Simulation summary

- H-covered Si(111) surface, apart from the reacting sites, reaction NH3(g) → NH2* + H* (dissociative adsorption) at two neighbouring top atoms (bare Si and bare Si), periodic surface cell, 1.15 nm²: transition-state theory on RPBE//r2SCAN+rVV10 (remark: r2SCAN+rVV10 missed its lab check on barriers) log10 of the rate coefficient in s⁻¹ for crossing the barrier out of the adsorbed state at 400 °C 10.2, log10 of the rate coefficient in s⁻¹ for crossing the barrier out of the adsorbed state at 600 °C 10.7, log10 of the rate coefficient in s⁻¹ for crossing the barrier out of the adsorbed state at 800 °C 11.1, log10 of the rate coefficient in s⁻¹ for crossing the barrier out of the adsorbed state at 1000 °C 11.4
- otherwise clean GaN(10-10), reaction H* + H* → H2(g) (recombinative desorption) at two bonded surface atoms (Al-H and N-H), 1.32 nm² cell: transition-state theory on r2SCAN+rVV10 (remark: this method missed its lab check on barriers) decadic logarithm of the kinetic constant for passing over the barrier, k in s⁻¹, at 700 °C 3.9, decadic logarithm of the kinetic constant for passing over the barrier, k in s⁻¹, at 900 °C 5.5, decadic logarithm of the kinetic constant for passing over the barrier, k in s⁻¹, at 1100 °C 6.7
- bare silicon (001) wafer surface, 2×1 reconstructed, reaction BH3(g) → BH2* + H* (dissociative adsorption; BH2 goes to the Sn atom and H to the Si atom) at the two atoms of one dimer (bare Si and bare Sn), periodic surface cell, 2.36 nm²: transition-state theory on RPBE//r2SCAN+rVV10 (remark: r2SCAN+rVV10 missed its lab check on barriers) log10 of the rate coefficient in s⁻¹ for crossing the barrier out of the adsorbed state at 400 °C 11.3, log10 of the rate coefficient in s⁻¹ for crossing the barrier out of the adsorbed state at 600 °C 11.7, log10 of the rate coefficient in s⁻¹ for crossing the barrier out of the adsorbed state at 800 °C 12.0, log10 of the rate coefficient in s⁻¹ for crossing the barrier out of the adsorbed state at 1000 °C 12.2
- α-cristobalite SiO2(101) with 4.9 single silanols per nm², etch step (*O)3Si(OH) + H2O(g) + NH3(g) → (*O)2Si(OH)2 + *OH + NH3(g) (H2O breaking the Si-O back bond, with NH3 as the proton's relay), 1.63 nm² cell: transition-state theory on rev-vdW-DF2//r2SCAN+rVV10 (remark: r2SCAN+rVV10 missed its lab check on barriers; the products lie above the transition state) common logarithm of the rate coefficient in s⁻¹ for crossing the barrier from the adsorbed state at 25 °C -5.6, common logarithm of the rate coefficient in s⁻¹ for crossing the barrier from the adsorbed state at 250 °C 1.6, common logarithm of the rate coefficient in s⁻¹ for crossing the barrier from the adsorbed state at 600 °C 5.4
- Ru(0001), with a quarter layer of O in hcp hollows (2×2), reaction HfCl4 → HfCl3* + Cl* (dissociative adsorption), 1.01 nm² cell: transition-state theory on RPBE//r2SCAN+rVV10 (remark: r2SCAN+rVV10 missed its lab check on barriers) log10 of the rate coefficient in s⁻¹ for crossing the barrier out of the adsorbed state at 100 °C 9.0, log10 of the rate coefficient in s⁻¹ for crossing the barrier out of the adsorbed state at 200 °C 9.7, log10 of the rate coefficient in s⁻¹ for crossing the barrier out of the adsorbed state at 300 °C 10.2, log10 of the rate coefficient in s⁻¹ for crossing the barrier out of the adsorbed state at 400 °C 10.6
- otherwise uncovered Si(001)-2×1 surface, one Sb atom buried just below the reacting site, reaction H* + H* → H2(g) (recombinative desorption) at neighbouring atoms of two dimers in one row (Si-H and Si-H), periodic surface cell, 2.36 nm²: transition-state theory on rev-vdW-DF2//r2SCAN+rVV10 (remark: r2SCAN+rVV10 missed its lab check on barriers) decadic logarithm of the kinetic constant for passing over the barrier, k in s⁻¹, at 400 °C 0.1, decadic logarithm of the kinetic constant for passing over the barrier, k in s⁻¹, at 600 °C 3.3, decadic logarithm of the kinetic constant for passing over the barrier, k in s⁻¹, at 800 °C 5.4, decadic logarithm of the kinetic constant for passing over the barrier, k in s⁻¹, at 1000 °C 6.7
- clean Si(001)-2×1, with its top layer of Ge, reaction In (adatom) + Ge (top layer) → In (top layer) + Ge (adatom) (an adatom's exchange into the top layer), 2.36 nm² cell: transition-state theory on rev-vdW-DF2//r2SCAN+rVV10 (remark: not checked against measurements; its electronic state is in doubt) decadic logarithm of the kinetic constant for passing over the barrier, k in s⁻¹, at 400 °C 2.3, decadic logarithm of the kinetic constant for passing over the barrier, k in s⁻¹, at 600 °C 4.7, decadic logarithm of the kinetic constant for passing over the barrier, k in s⁻¹, at 800 °C 6.2, decadic logarithm of the kinetic constant for passing over the barrier, k in s⁻¹, at 1000 °C 7.2
- Si(001)-(2×1) with all other surface sites capped by Cl, reaction H* + H* → H2(g) (recombinative desorption) at the two atoms of one dimer (Ge-H and Ge-H), periodic surface cell, 2.36 nm²: transition-state theory on rev-vdW-DF2//r2SCAN+rVV10 (remark: r2SCAN+rVV10 missed its lab check on barriers) decadic logarithm of the kinetic constant for passing over the barrier, k in s⁻¹, at 400 °C -1.0, decadic logarithm of the kinetic constant for passing over the barrier, k in s⁻¹, at 600 °C 2.4, decadic logarithm of the kinetic constant for passing over the barrier, k in s⁻¹, at 800 °C 4.5, decadic logarithm of the kinetic constant for passing over the barrier, k in s⁻¹, at 1000 °C 6.0
- bare germanium (001) wafer surface, 2×1 reconstructed, reaction Sb (second layer) + Ge (top layer) → Sb (top layer) + Ge (second layer) (direct exchange between the top two layers; the two bonded atoms swap places directly, with no adatom or vacancy to help), periodic surface cell, 2.56 nm²: transition-state theory on r2SCAN+rVV10 (remark: not checked against measurements; a bare dimer is flat rather than buckled in some state; the reference surface relaxed to a lower form) decadic logarithm of the kinetic constant for passing over the barrier, k in s⁻¹, at 300 °C 2.5, decadic logarithm of the kinetic constant for passing over the barrier, k in s⁻¹, at 400 °C 4.1, decadic logarithm of the kinetic constant for passing over the barrier, k in s⁻¹, at 500 °C 5.3
- six-coordinate site of α-AlF3(01-12), ligand transfer F* + Al(CH3)3 → CH3* + AlF(CH3)2, which hands CH3 to a top Al atom (originally bonded to 6 F), 1.92 nm^2 surface supercell: transition-state theory on r2SCAN+rVV10 (remark: this method missed its lab check on barriers; a higher saddle may lie on the way; a lower path may exist; much of the barrier may be the way back from a partly reacted state; the products lie above the transition state; the saddle may be that of another motion) log10 of the unimolecular rate constant in s⁻¹ at 150 °C, adsorbed state to transition state -5.8, log10 of the unimolecular rate constant in s⁻¹ at 250 °C, adsorbed state to transition state -2.0, log10 of the unimolecular rate constant in s⁻¹ at 350 °C, adsorbed state to transition state 0.6
- Si(001)-2×1 with H background coverage around the reaction site and one As atom just beneath that site, reaction Cl* + H* → HCl(g) (recombinative desorption) at the two atoms of one dimer (Si-Cl and Si-H), periodic surface cell, 2.36 nm²: transition-state theory on rev-vdW-DF2//r2SCAN+rVV10 (remark: r2SCAN+rVV10 missed its lab check on barriers) decadic logarithm of the kinetic constant for passing over the barrier, k in s⁻¹, at 400 °C -0.4, decadic logarithm of the kinetic constant for passing over the barrier, k in s⁻¹, at 600 °C 2.9, decadic logarithm of the kinetic constant for passing over the barrier, k in s⁻¹, at 800 °C 4.9, decadic logarithm of the kinetic constant for passing over the barrier, k in s⁻¹, at 1000 °C 6.3
- Ge(001)-(2×1) with all other surface sites capped by H, reaction PH2C(CH3)3(g) → PHC(CH3)3* + H* (dissociative adsorption) at the two atoms of one dimer (bare Ge and bare Ge), periodic surface cell, 2.56 nm²: transition-state theory on r2SCAN+rVV10 (remark: this method missed its lab check on barriers) log10 of the rate coefficient in s⁻¹ for crossing the barrier out of the adsorbed state at 300 °C 6.4, log10 of the rate coefficient in s⁻¹ for crossing the barrier out of the adsorbed state at 400 °C 7.4, log10 of the rate coefficient in s⁻¹ for crossing the barrier out of the adsorbed state at 500 °C 8.1
- In0.5Ga0.5As (110) surface, otherwise clean, reaction CH3* + H* → CH4(g) (recombinative desorption) at two bonded surface atoms (Ga-CH3 and As-H), periodic surface cell, 1.46 nm²: transition-state theory on r2SCAN+rVV10 (remark: this method missed its lab check on barriers; a higher saddle may lie on the way; one random arrangement of the alloy) decadic logarithm of the kinetic constant for passing over the barrier, k in s⁻¹, at 400 °C 2.2, decadic logarithm of the kinetic constant for passing over the barrier, k in s⁻¹, at 550 °C 4.1, decadic logarithm of the kinetic constant for passing over the barrier, k in s⁻¹, at 700 °C 5.5
- biaxially strained (+1.5%) clean Si(001)-(2×1), reaction P (adatom) + Si (top layer) → P (top layer) + Si (adatom) (an adatom's exchange into the top layer), periodic surface cell, 2.44 nm²: transition-state theory on RPBE//r2SCAN+rVV10 (remark: not checked against measurements; a bare dimer is flat rather than buckled in some state; on this stretched face a flat dimer may be lower) decadic logarithm of the kinetic constant for passing over the barrier, k in s⁻¹, at 400 °C 6.0, decadic logarithm of the kinetic constant for passing over the barrier, k in s⁻¹, at 600 °C 7.6, decadic logarithm of the kinetic constant for passing over the barrier, k in s⁻¹, at 800 °C 8.6, decadic logarithm of the kinetic constant for passing over the barrier, k in s⁻¹, at 1000 °C 9.3
- Ge(001)-(2×1) with all other surface sites capped by H, reaction Cl* + H* → HCl(g) (recombinative desorption) at the two atoms of one dimer (Ge-Cl and Sn-H), periodic surface cell, 2.56 nm²: transition-state theory on RPBE//r2SCAN+rVV10 (remark: r2SCAN+rVV10 missed its lab check on barriers; the products lie above the transition state) decadic logarithm of the kinetic constant for passing over the barrier, k in s⁻¹, at 300 °C 1.8, decadic logarithm of the kinetic constant for passing over the barrier, k in s⁻¹, at 400 °C 3.5, decadic logarithm of the kinetic constant for passing over the barrier, k in s⁻¹, at 500 °C 4.7
- hydroxylated monoclinic HfO2(-111) with 2.3 terminal and 2.3 bridging OH/nm², reaction O-H* + O-Hf(C5H5)(NMe2)2* → (O)2Hf(C5H5)(NMe2)* + HNMe2 (later ligand exchange; following O-H* + HfCp(NMe2)3 → O-Hf(C5H5)(NMe2)2* + HNMe2; the grafted Hf is bonded to two O of the surface), periodic surface cell, 1.31 nm²: transition-state theory on HSE06-D3(BJ)//r2SCAN+rVV10 (remark: r2SCAN+rVV10 missed its lab check on barriers; a higher saddle may lie on the way) decadic logarithm of the kinetic constant for passing over the barrier, k in s⁻¹, at 100 °C 2.4, decadic logarithm of the kinetic constant for passing over the barrier, k in s⁻¹, at 200 °C 4.8, decadic logarithm of the kinetic constant for passing over the barrier, k in s⁻¹, at 300 °C 6.3, decadic logarithm of the kinetic constant for passing over the barrier, k in s⁻¹, at 400 °C 7.4
- otherwise H-passivated 4H-SiC(000-1), reaction CH3* → CH2* + H* (decomposition of an adsorbed fragment; the group's H moves to a surface C atom that is two bonds from its site) at two neighbouring top atoms (C-CH3 and bare C), periodic surface cell, 0.98 nm²: transition-state theory on RPBE//r2SCAN+rVV10 (remark: r2SCAN+rVV10 missed its lab check on barriers) decadic logarithm of the kinetic constant for passing over the barrier, k in s⁻¹, at 1100 °C 8.8, decadic logarithm of the kinetic constant for passing over the barrier, k in s⁻¹, at 1350 °C 9.5, decadic logarithm of the kinetic constant for passing over the barrier, k in s⁻¹, at 1600 °C 10.0
- NH2/NH-terminated β-Si3N4(0001) (6.0 NH2 nm⁻², 6.0 NH nm⁻²), reaction N-H* + CoCp2 → N-Co(C5H5)* + CpH (first ligand exchange), periodic surface cell, 1.50 nm²: transition-state theory on HSE06-D3(BJ)//r2SCAN+rVV10 (remark: r2SCAN+rVV10 missed its lab check on barriers; a spin crossing wasn't calculated; its electronic state is in doubt) log10 of the rate coefficient in s⁻¹ for crossing the barrier out of the adsorbed state at 100 °C -13.8, log10 of the rate coefficient in s⁻¹ for crossing the barrier out of the adsorbed state at 200 °C -8.3, log10 of the rate coefficient in s⁻¹ for crossing the barrier out of the adsorbed state at 300 °C -4.7, log10 of the rate coefficient in s⁻¹ for crossing the barrier out of the adsorbed state at 400 °C -2.2
- Co(0001) with 1.2 I/nm² on the terrace, etch step *Co + *I → CoI(g) (the Co is an adatom, and takes I from the terrace), 0.84 nm^2 surface supercell: transition-state theory on rev-vdW-DF2//r2SCAN+rVV10 (remark: not checked against measurements; a higher saddle may lie on the way; the products lie above the transition state) decimal logarithm of the rate constant for surmounting the barrier (s⁻¹) at T = 25 °C 9.5, decimal logarithm of the rate constant for surmounting the barrier (s⁻¹) at T = 250 °C 10.8, decimal logarithm of the rate constant for surmounting the barrier (s⁻¹) at T = 600 °C 11.5
- Rh(111) with 4.0 F/nm² on the terrace, etch step *RhF2 + *F → RhF3(g) (the Rh is an adatom, and takes F from the terrace), 0.99 nm^2 surface supercell: transition-state theory on rev-vdW-DF2//r2SCAN+rVV10 (remark: not checked against measurements; its electronic state is in doubt; r2SCAN+rVV10's magnetism here may be an artefact; the products lie above the transition state) decimal logarithm of the rate constant for surmounting the barrier (s⁻¹) at T = 25 °C 6.3, decimal logarithm of the rate constant for surmounting the barrier (s⁻¹) at T = 250 °C 9.2, decimal logarithm of the rate constant for surmounting the barrier (s⁻¹) at T = 600 °C 10.7
- H-passivated In0.5Ga0.5P(001) with a 2×2 reconstruction, reaction Mg(C5H5)2(g) + H* → MgC5H5* + C5H6(g) (exchange with a surface group; the molecule's C atom bonds to the surface group's H atom, and the rest of the molecule stays on the surface) at a surface P atom, 1 H atom per dimer, A_cell = 1.28 nm²: transition-state theory on r2SCAN+rVV10 (remark: not checked against measurements; one random arrangement of the alloy; the products lie above the transition state) log10 of the rate coefficient in s⁻¹ for crossing the barrier out of the adsorbed state at 400 °C 7.9, log10 of the rate coefficient in s⁻¹ for crossing the barrier out of the adsorbed state at 550 °C 8.8, log10 of the rate coefficient in s⁻¹ for crossing the barrier out of the adsorbed state at 700 °C 9.5
- OH-terminated α-Al2O3(0001) with a bridging-OH coverage of 15.3 per nm², reaction O-H* + AlH3(NEtMe2) → O-AlH2(NEtMe2)* + H2 (first ligand exchange), periodic surface cell, 1.37 nm²: transition-state theory on ωB97M-V//r2SCAN+rVV10 (remark: r2SCAN+rVV10 missed its lab check on barriers) log10 of the rate coefficient in s⁻¹ for crossing the barrier out of the adsorbed state at 100 °C 2.6, log10 of the rate coefficient in s⁻¹ for crossing the barrier out of the adsorbed state at 200 °C 4.7, log10 of the rate coefficient in s⁻¹ for crossing the barrier out of the adsorbed state at 300 °C 6.1, log10 of the rate coefficient in s⁻¹ for crossing the barrier out of the adsorbed state at 400 °C 7.1
- clean GaN(10-10), reaction NH3(g) → NH2* + H* (dissociative adsorption; NH2 goes to the Ga atom and H to the N atom) at two bonded surface atoms (bare Ga and bare N), 1.32 nm² cell: transition-state theory on r2SCAN+rVV10 (remark: this method missed its lab check on barriers) log10 of the rate coefficient in s⁻¹ for crossing the barrier out of the adsorbed state at 700 °C 9.4, log10 of the rate coefficient in s⁻¹ for crossing the barrier out of the adsorbed state at 900 °C 10.1, log10 of the rate coefficient in s⁻¹ for crossing the barrier out of the adsorbed state at 1100 °C 10.6
- hydroxyl-covered (0001) face of hexagonal La2O3 with an areal density of 10.0 OH nm⁻², reaction O-Hf(NEtMe)3* + H2O → O-Hf(NEtMe)2(OH)* + HNEtMe (co-reactant's ligand exchange; following O-H* + Hf(NEtMe)4 → O-Hf(NEtMe)3* + HNEtMe; the grafted Hf is bonded to one O and one OH of the surface), periodic surface cell, 1.20 nm²: transition-state theory on rev-vdW-DF2//r2SCAN+rVV10 (remark: r2SCAN+rVV10 missed its lab check on barriers; the barrier may be largely the molecule's release from another site) log10 of the rate coefficient in s⁻¹ for crossing the barrier out of the adsorbed state at 100 °C 9.3, log10 of the rate coefficient in s⁻¹ for crossing the barrier out of the adsorbed state at 200 °C 10.1, log10 of the rate coefficient in s⁻¹ for crossing the barrier out of the adsorbed state at 300 °C 10.6, log10 of the rate coefficient in s⁻¹ for crossing the barrier out of the adsorbed state at 400 °C 10.9
- otherwise hydrogen-covered AlN(0001) surface, reaction Mg(C5H5)2(g) + NH2* → NH(MgC5H5)* + C5H6(g) (exchange with a surface group; the two bonds swap partners) at a surface Al atom, θ_H = 0.75 ML, neighbouring Al site occupied by H, cell area 1.00 nm²: transition-state theory on r2SCAN+rVV10 (remark: not checked against measurements; the surface rearranged as it relaxed) decadic logarithm of the kinetic constant in 1/s for an intermediate crossing the barrier at 1100 °C 7.1, decadic logarithm of the kinetic constant in 1/s for an intermediate crossing the barrier at 1350 °C 8.1, decadic logarithm of the kinetic constant in 1/s for an intermediate crossing the barrier at 1600 °C 8.8